Computed values

compound; space group; lab value; theory; result
InF3; R-3c; density 4.39 g/cm³ (hexagonal, 298 K), cohesive energy 4.31 eV per atom (heats of formation); DFT-PBE; "ρ 4.34 g cm⁻³; energy above the lowest-energy combination of other phases -1651 meV per atom; cohesive energy (E_coh) 3.94 eV atom⁻¹"
orthorhombic Nb2RbO4; Cmc21; -; DFT-PBEsol; "largest principal value of the plasma frequency tensor 2.79 eV; √⟨v_F²⟩ 2.23 10⁵ m/s; product of bulk resistivity and electron mean free path 27.2 10⁻¹⁶ Ω m²; product of bulk resistivity and mean free path along the most favourable axis 17.2 10⁻¹⁶ Ω m²; transport spin polarisation P_t (negative for minority spin) 0.0 %"